[r2SCAN+rVV10] (011̄2) surface of InF₃, top In atom (originally bonded to 6 F) carrying 3 dmae (the surface has 3 F fewer; dmae = 2-dimethylaminoethoxide), 1.17 nm² cell (remark: crowded by its periodic images): QTAIM charge of the In atom = 2.14 e, overall QTAIM (Bader) charge of the ligands = -1.63 e, outward atomic displacement of In = 0.10 Å, length of the shortest bond between In and a surface atom = 2.08 Å, no. of In-surface bonds left = 3